Calculated properties

As substituting for Si at the Σ5 (310)[001] symmetric tilt grain boundary in diamond-cubic Si, charge 0, GB area of 0.94 nm² per solute atom by DFT-HSE06 (remark: not checked against measurements; a carrier is delocalized, so it depends on the cell's size) -> segregation energy at the most stable site, relative to a substitutional site in bulk Si (negative = favorable segregation) -0.14 eV